DFT results

| compound | space group | case | method | conduction-band effective mass [mₑ] |
|---|---|---|---|---|
| BaO₆SrTi₂ | Fm3̄m, #225 | uniaxial [111] strain of +1.5%, laterally clamped | PBEsol | 0.56 |